According to GGA-PBEsol, HfO8Zr3 (#25) (uniaxially strained by +1.2% along [001]) has a strain energy E_s of 1.241 meV/atom and a tension-positive uniaxial stress of 3.412 GPa.
According to GGA-PBEsol, HfS6Zr2 (#164) (-4.5% biaxial (0001) strain at constant perpendicular cell length) has a strain energy E_s of 82.45 meV/atom and a mean in-plane normal stress in the tension-positive convention of -17.47 GPa.
According to PET-OMat-S (machine-learned potential), Cu4NH (P-43m) (-2.4% biaxial strain in the (001) plane) has a strain energy E_s of 0.865 meV/atom and a mean in-plane normal stress in the tension-positive convention of -0.711 GPa.
According to GGA-PBEsol, Ag2Cu3Se4 (P-43m) (+1.6% biaxial strain in the (001) plane, other dimensions held) has a strain energy E_s of 4.644 meV/atom and a mean in-plane normal stress in the tension-positive convention of 2.198 GPa.
According to PET-MAD-S 1.6 (machine-learned potential), Al2Ge2La (#164) (under biaxial strain of +0.75% in the (0001) plane) has a strain energy E_s of 0.882 meV/atom and a mean in-plane normal stress in the tension-positive convention of 0.820 GPa.
At the rigid-ion Morse (force field) level, MnZnO2 (P3m1) (-3% biaxial strain in the (0001) plane) shows a strain energy E_s of 10.60 meV/atom and a mean in-plane normal stress in the tension-positive convention of -4.724 GPa.
According to SevenNet-l3i5 (machine-learned potential), PtRh (#166) (under biaxial strain of -3% in the (10-10) plane) has a strain energy E_s of 32.62 meV/atom and a mean in-plane normal stress in the tension-positive convention of -11.90 GPa.
At the GGA-PBE level, AlGaIn2Sb4 (#156) (under biaxial strain of -3.6% in the (11-20) plane) (remark: doubtful) shows a strain energy E_s of 22.89 meV/atom.
According to r²SCAN, O10Ta3V (#38) (under +3% shear between [001] and [100]) has a strain energy E_s of -0.657 meV/atom and a shearing stress of -0.204 GPa.
At the rigid-ion Morse (force field) level, Ba2O9Sn3Sr (#123) (+3% biaxial (001) strain at constant perpendicular cell length) shows a strain energy E_s of 25.58 meV/atom and a mean in-plane normal stress in the tension-positive convention of 9.101 GPa.
At the PET-OMAD-S (machine-learned potential) level, BiSe2Tl (#166) (under biaxial strain of +2.4% in the (0001) plane) shows a strain energy E_s of 4.926 meV/atom and a mean in-plane normal stress in the tension-positive convention of 1.126 GPa.
At the GFN1-xTB (tight binding) level, WMo3S4Se4 (P3m1) (+3% uniaxial strain along [11-20], other dimensions held) (remark: doubtful: it relaxed to a cell whose proportions differ from the given one's by over 8%) shows a strain energy E_s of 7.293 meV/atom and a tension-positive uniaxial stress of 4.060 GPa.